DFT results

DFT-HSE06 gives the lithium nickel manganese oxide Li2NiMn3O8 (R-3m, #166) ((0001) plane strained biaxially by +1%) (remark: not the ground state; doubtful: it includes the strain energy of another functional's geometry) a strain energy of 6.489 meV per atom. PET-OMAD-S (machine-learned potential) gives Zn2STe (P-4m2) (-2.25% biaxial strain in the (110) plane) a strain energy of 5.882 meV per atom and a ⟨σ∥⟩ (tension positive) of -1.812 GPa. PET-OMat-S (machine-learned potential) gives Cr3Si-type Nb3Sb ((111) plane strained biaxially by +2%) a strain energy of 8.597 meV per atom and a ⟨σ∥⟩ (tension positive) of 3.683 GPa. PBE+D3 predicts that wurtzite MgO (P63mc) (+2.25% biaxial strain in the (0001) plane, other dimensions held) has a strain energy of 9.981 meV per atom and a ⟨σ∥⟩ (tension positive) of 5.452 GPa.